Mg_Cu substitution at the (101)[010] STGB in θ-CuAl₂, solute concentration per unit boundary area: 4.34 nm⁻² by r2SCAN + Landauer transport (remark: this method missed its lab check on pure metals' clean boundaries; a lower structure of the clean boundary exists; the solute changed the boundary's structure; may not be converged) -> specific resistance added to the clean boundary's 0.146 fΩ m², specific resistance 0.815 fΩ m², mean electron reflection probability 44.3 %, Landauer conductance per area 0.5441 ×10¹⁵ S/m²
pair of neutral Ru and Os atoms in vacuum, projectile: Os, target: Ru at rest, energy: lab frame, scattering: classical, potential: repulsive part, state: lowest found by scalar-relativistic r2SCAN (remark: not checked against measurements) -> nuclear stopping cross section (at 288 eV) 622 eV Å², nuclear stopping cross section (at 865 eV) 1280 eV Å², nuclear stopping cross section (at 2882 eV) 2580 eV Å², nuclear stopping cross section (at 8646 eV) 4380 eV Å²
(0001) facet of a graphite crystal, one impact of a neutral 14 eV Ar atom, incident axis tilted 60° from the surface normal, two top-layer C atoms 1.79 and 1.37 Å off axis, slab T = 0 K, depth from the top host atom (+ below, − above) by r2SCAN molecular dynamics (remark: one trajectory, not a mean) -> distance from the projectile to its nearest atom (at 51.3 fs) 2.35 Å, distance from the projectile to its nearest atom (at 70.5 fs) 2.56 Å, distance from the projectile to its nearest atom (at 89.7 fs) 2.98 Å, distance from the projectile to its nearest atom (at 118.4 fs) 3.51 Å, distance from the projectile to its nearest atom (at 137.6 fs) 3.82 Å
a-In–Ga–Zn–O with cation ratio In:Ga:Zn = 1:2:1, O atom (bonded to 1 In, 1 Ga and 1 Zn; 3.81 Å from the defect) at an O vacancy holding one H (charge +1; as H on metal; the missing O was bonded to 1 In and 2 Ga; nearest metals Ga at 1.8 Å, In at 1.9 Å, Ga at 2.2 Å, Ga at 3.6 Å and Ga at 3.7 Å) by HSE06 on r2SCAN geometries (remark: such values missed their lab check; a learned potential made the glass; includes a lasting rearrangement of the glass) -> quadrupole coupling C_Q of ¹⁷O 5.86 MHz
H₂O₂ adsorbate on a hydroxylated α-Al₂O₃(0001) surface with a bridging OH coverage of 15.3 per nm², 0.73 intact molecules per nm² by RPBE-D3//r2SCAN+rVV10 (remark: not checked against measurements) -> adsorption energy (negative if bound) -0.71 eV
SiO₂/4H-SiC stack with (0001) and (000-1) interfaces, Si atom (bonded to 3 O at 1.61 to 1.64 Å and 1 C at 1.90 Å; 2.4 Å from the defect's centre; 1.2 Å into the amorphous SiO2 from the interface at the C face (000-1) of 4H-SiC) at interstitial C (charge -1; spin moment 1 μB; 1.8 Å into the amorphous SiO2 from the interface at the C face (000-1) of 4H-SiC) in a stack by r2SCAN ΔSCF on HSE06 geometries (remark: atoms' shifts narrowly missed their lab check; one small model of the interface; the mean of any spin-split line; the frozen core made Si's shifts 12% too large in test molecules) -> core-level Si 2p binding-energy shift (relative to the same atom without the defect) -1.16 eV
perovskite polymorph of LaLuO₃, (001)-oriented film under 0% biaxial strain, Pnma phase, pseudocubic axes with a ≤ b by PBEsol on r2SCAN+rVV10 geometries (remark: not checked against measurements) -> mean Born effective charge of O along a -2.71 e, mean Born effective charge of O along b -2.53 e, mean Born effective charge of O along c -2.71 e
N_O point defect in Pca21-Hf₀.₅Zr₀.₅O₂, located at the 90° domain wall (head-to-tail configuration, wall plane (011)), a twin that exchanges b and c, by the operation (a,c,b), cations ordered in planes that alternate along a, charge -1, defect at (0.25, 0.75, 0.75) of the non-polar parent's cell, 3-fold O site, one defect per 75 Å² of wall, wall moving with oxygen staying in its cation tetrahedron by PBEsol on r2SCAN+rVV10 geometries (remark: not checked against measurements; the periodic cell distorts the wall's potential step; the wall slides freely from some places; uncorrected for its images' field, which can attract the wall) -> highest overall climb for the wall to pass the defect (easier direction) 0.182 eV, highest overall climb for the wall to pass the defect (harder direction) 0.212 eV
β-Si₃N₄ in P6₃/m, oxygen in an interstitial position, charge state 0, defect concentration 1×10²⁰ cm⁻³, orientational average by HSE06 (partly with r2SCAN force constants) + T-matrix and Boltzmann transport (remark: the same calculation in r2SCAN missed its lab check; this method makes the pure crystal's conductivity far too high) -> lattice thermal conductivity at 300 K (free paths limited by boundaries to 20 nm) 20.6 W/(m K), lattice thermal conductivity at 300 K (free paths limited by boundaries to 100 nm) 44.8 W/(m K), lattice thermal conductivity at 300 K (free paths limited by boundaries to 1000 nm) 87.7 W/(m K)
Ge (Fd-3m) doped with 0.781 at.% substitutional P (3.4×10²⁰ cm⁻³), neutral dopants on a regular lattice, r2SCAN cell of the dopant-free crystal, SOC off, L valley used for the CBM by LAK on r2SCAN geometries (remark: not checked against measurements) -> shift of the valence band edge on doping (aligned at the host's cores) -0.032 eV, spectral weight kept by the valence band edge 99 %, share of the valence band edge on P 0.5 %, shift of the conduction band edge on doping (aligned at the host's cores) -0.061 eV, spectral weight kept by the conduction band edge 95 %, share of the conduction band edge on P 2.0 %
amorphous SiO₂ with 4.1 OH per 100 Å² of surface, reaction Mo(CO)6 → Mo(CO)5* + CO at a full inhibitor layer of butylphosphonic acid (bound by BuPO3H2 + OH* → PC4H10O3* + H2O; 3.4 per nm²), less one molecule per cell,, cell footprint 1.45 nm², gas pressure set to 10 Pa by transition-state theory on ωB97M-V//r2SCAN+rVV10 (remark: not checked against measurements; from a constrained structure, not a true saddle; one patch of a glass that a learned potential made; the slab has a lower form; with estimated vibrations) -> log10 of the rate constant of the reaction from the adsorbed state in s⁻¹ (250 °C) -8.0
substitutional hydrogen on an oxygen site, H_O, in amorphous indium gallium zinc oxide (In:Ga:Zn = 4:2:3), q = +1, d(H–Ga) = 1.64 Å, 1.98 Å, d_min(H···O) = 2.37 Å by DFT-r2SCAN (remark: a learned potential made the glass; this method's wavenumbers just missed their lab check) -> highest harmonic wavenumber of H 1663 cm-1, Bader charge of H -0.48 e
amorphous InGaZnO₄ with a low mass density of 4.75 g cm⁻³, In atom (bonded to 5 O; 2.64 Å from the defect) at interstitial H (charge +1; as a hydroxyl; nearest metals Zn at 2.3 Å, Zn at 2.4 Å, In at 2.6 Å, Zn at 2.7 Å and Ga at 2.9 Å) by DFT-r2SCAN (remark: not checked against measurements; a learned potential made the glass; without the cell's charged background, about 0.2 eV higher per unit of positive charge; with the core hole its sign may differ) -> initial-state In 1s binding-energy shift (relative to its element's mean in the defect-free film) 0.21 eV, initial-state In 1s binding-energy shift (relative to the same atom without the defect) 0.54 eV
Cu(111)-supported Ta4 cluster, unreacted adsorbed state by DFT-PBEsol (remark: the same calculation in r2SCAN+rVV10 missed its lab check) -> energy of the heaped or upright form less the flat-lying form 0.66 eV
the reactant complex of the gas-phase ligand exchange RuF5 + Si2H6 → RuHF4 + SiH3SiH2F, quartet by ωB97X-D3(BJ) -> Ru-F distance (bond that the reaction breaks) 1.85 Å, Ru-F Mayer bond order (bond that the reaction breaks) 0.81, Si-H distance (bond that the reaction breaks) 1.56 Å, Si-H Mayer bond order (bond that the reaction breaks) 0.55, Ru-H distance (bond that the reaction forms) 1.81 Å, Ru-H Mayer bond order (bond that the reaction forms) 0.38
a-SiC:H with 42 at.% H (modeled as Si₄₀C₄₄H₆₀), reaction Si-Si + NH3 → Si-NH2 + H-Si of one molecule with one Si-Si bond, at one 2.39 Å bond picked for a low transition state, with the attacked Si bonded to 2 C and 2 Si, and the leaving Si to 1 H, 2 C and 1 Si at angles of 98°, 116° and 116° to the bond by transition-state theory on r2SCAN+rVV10 (remark: not checked against measurements; the glass is a bond-switching model; may be several orders of magnitude too high; no tunnelling or back reaction) -> log10 of the rate constant in s⁻¹ (once the molecule is beside the bond, 25 °C) -12.1, log10 of the rate per bond in s⁻¹ (in equilibrium with the gas at 1 bar, 25 °C) -20.0
HfZrO4 in Pc, Al on Hf's site next to a vacancy of O, polar orthorhombic phase, Hf and Zr in alternate (001) planes, charge 0, spin 1/2, on the O site with 2 Hf and 2 Zr at a mean 2.19 Å, about C1 symmetry, nucleus: Hf with 7 O at 2.07 to 2.25 Å, 3.77 Å from the atom with the most spin by PBEsol on HSE06 geometries (remark: hardly checked against measurements for such a metal; the isotropic part lacks core polarization) -> isotropic ¹⁷⁷Hf hyperfine coupling a 14.4 MHz, axial ¹⁷⁷Hf hyperfine coupling b (A∥ = a + 2b) 0.57 MHz
gaseous SnF(NH2)⁻, doublet, anion of: amidofluorotin by ωB97X-D3(BJ) -> Sn-F distance 2.051 Å, Sn-N distance 2.123 Å, F-Sn-N angle 96 degrees
gaseous ReI5, name: rhenium pentaiodide by ωB97M-V//ωB97X-D3(BJ) -> change in the anion's energy on relaxing from the neutral's geometry -0.70 eV
ALD surface step ScI* + H* → Sc* + HI* on the Al/Sc-terminated Al₃Sc(111) slab by RPBE//rev-vdW-DF2 (remark: this method puts whole depositions too far uphill) -> reaction energy (each species adsorbed separately) 2.60 eV
gas-phase dissociation GeCl3(NEt2) → GeCl2(NEt2) + Cl by B2GP-PLYP-D3(BJ)//ωB97X-D3(BJ) (remark: not checked against measurements) -> bond dissociation energy at 0 K 3.74 eV
gas-phase dissociation SiMe(OH) → Si(OH) + CH3 by B2GP-PLYP-D3(BJ)//ωB97X-D3(BJ) (remark: not checked against measurements) -> bond dissociation energy at 0 K 3.07 eV
loss of one F atom from adsorbed SiF₂I to the surface, forming SiFI* and F*, on Si-terminated TaSi₂(101̄2) by harmonic transition-state theory on r2SCAN+rVV10//rev-vdW-DF2 (remark: the same calculation in rev-vdW-DF2 missed its lab check on barriers) -> log10 of the forward rate constant in s⁻¹ (200 °C) 6.1, log10 of the forward rate constant in s⁻¹ (300 °C) 7.2, log10 of the forward rate constant in s⁻¹ (400 °C) 8.0, log10 of the backward rate constant in s⁻¹ (300 °C, per site at unit coverages) 11.3
polar orthorhombic ZrO₂ (space group Pca2_1) with 3.12% of the cations replaced by Sr and 6.25% by Ta, fully relaxed, single Zr₂₉Ta₂SrO₆₄ SQS by DFT-PBEsol -> mean static permittivity (at fixed strain) 27.0, static permittivity along the long axis a (at fixed strain) 23.3, static permittivity along b (at fixed strain) 30.0, static permittivity along the polar axis c (at fixed strain) 27.6
CH₃CH(CH₃)NH₂ surface species on a CoSi₂(111) slab with silicon termination by detailed balance with unit sticking on r2SCAN+rVV10//rev-vdW-DF2 (remark: the same calculation in rev-vdW-DF2 missed its lab check on binding energies) -> log10 of the desorption rate constant in s⁻¹ (200 °C) 2.3, log10 of the desorption rate constant in s⁻¹ (300 °C) 4.7, log10 of the desorption rate constant in s⁻¹ (400 °C) 6.5
transition state in the aqueous cleavage of the Si-N bond of Si(OH)3-NHBH2 (a cluster model of SiBN) by water (helped by H3PO4), 3 further explicit waters, etchant at 1 mol/L, direct path with no adduct; at this point: Si-O forms and Si-N breaks by ωB97M-V/SMD//B3LYP-D4 -> Si-N Wiberg bond order (bond to the leaving group) 0.43, intrinsic atomic orbital charge on the central Si 1.90 e, intrinsic atomic orbital charge on the leaving N -0.85 e, Si-O Wiberg bond order (forming bond) 0.19
AlP in F4̄3m, slip by 1/2[11̄0] on the (110) plane by DFT-r2SCAN -> slip vector length 3.874 Å
bond scission of adsorbed SiN(CH₃)₂ that gives N(CH₃)₂* and Si* on molybdenum (110) by rev-vdW-DF2 (remark: not checked against measurements) -> reaction energy (each species adsorbed separately) -0.35 eV
H-covered, 2×1-reconstructed Si₀.₂₅Ge₀.₇₅(001) surface, reaction H* + H* → H2(g) (recombinative desorption) at neighbouring atoms of two dimers in one row (Si-H and Si-H), lateral cell area of 2.51 nm² by r2SCAN+rVV10 (remark: one random arrangement of the alloy) -> H-H distance at the transition state (a bond that the reaction forms) 0.81 Å, Si-H distance at the transition state (a bond that the reaction breaks, shorter of two) 2.25 Å, Si-H distance at the transition state (a bond that the reaction breaks, longer of two) 2.25 Å, lower bound on the transition state's imaginary frequency 347 cm-1
substitutional Ga on an Al site near the amorphous Al₂O₃/amorphous InGaZn₄O₇ interface, 0.1 Å into the amorphous InGaZn4O7 from interface 1, at a site bonded to 5 O, Fermi level at the VBM of amorphous InGaZn4O7, against α-Ga and fcc Al by HISS (remark: one site in one model; a hybrid's energy for a metal is a doubtful reference; not checked against measurements) -> formation energy (charge 0) 2.91 eV
β-ZrF₄(100) surface, ligand transfer F* + AlCl(CH3)2 → CH3* + AlFCl(CH3), which hands CH3 to a top Zr atom (originally bonded to 6 F; already with 2 CH3 in place of as many F), A = 1.54 nm² per surface cell by HSE06-D3(BJ)//r2SCAN+rVV10 (remark: r2SCAN+rVV10 missed its lab check on barriers; a higher saddle may lie on the way; a lower path may exist; the barrier may be largely the molecule's release from another site; the ligand ends on another atom; the saddle may be that of another motion; this method's largest rise lies between other states) -> overall barrier (largest rise from any state to a later one, desorption included) 2.79 eV
wurtzite Al₀.₆₇Sc₀.₃₃N(0001) film sandwiched between two Pt(111) electrodes under short-circuit boundary conditions, single-domain film of 10 cation layers, minority cations ordered in zigzag chains, sharp interfaces, fcc Pt electrodes strained to the film lattice by r2SCAN+rVV10 (remark: not checked against measurements) -> out-of-plane zero-field polarization of the structure in the film's middle (counted from the layered hexagonal structure) 107.8 μC/cm², electric displacement field in the film's middle 108.5 μC/cm², out-of-plane strain in the film's middle (relative to the bulk at the same in-plane lattice) 0.2 %, mean out-of-plane polar cation-anion offset in the bulk 0.50 Å